Simulation summary

- hexagonal LuO2Rb (P6_3/mmc, no. 194): GGA-PBEsol n_avg (long-wavelength limit, mean over directions) 1.977, signed birefringence (n_ε − n_ω) -0.102
- rhombohedral Sc2SeSn (R-3m, no. 166): r²SCAN (remark: doubtful: it relaxed to a cell whose proportions differ from the given one's by over 8%) atomic volume 23 Å³/atom
- triclinic P3Si2Sn (P1, no. 1): SevenNet-0 (machine-learned potential) (remark: doubtful: it includes the strain energy of another functional's geometry) energy of mixing ΔE_mix (reference states: SnP and SiP, both in space group R3m) 35.77 meV atom⁻¹
- tetragonal IrPt10Rh (I4/mmm, no. 139): r²SCAN unit-cell parameter a 3.917 Å, cell parameter along the c axis 23.57 Å, crystal density 20.63 g/cm^3, mean nearest-neighbour distance 2.745 Å, shortest bond length from Rh to its first coordination sphere 2.720 Å, first-shell Rh bond distance (max.) 2.770 Å
- Ba2Mn2Ni2SbAs3 (C2): SevenNet-l3i5 (machine-learned potential) (remark: doubtful: the cell and its end members may not have kept one structure) energy of mixing ΔE_mix (reference states: BaMnNiAs2 and BaMnNiSb2, both in space group I-4m2) 5.944 meV atom⁻¹
- hexagonal SrTe (strontium monotelluride) (P6_3/mmc, no. 194), at 3 GPa: GGA-PBEsol atomic volume 34 Å³/atom
- Rb2InBiBr6 (R3): GW (G0W0 from PBE) theoretical E_g 2.9 eV
- tetragonal In6Ir (P4/mmm, no. 123), -3% isotropic strain within the (001) plane: HSE (remark: doubtful) energy relative to the unstrained structure 14.22 meV atom⁻¹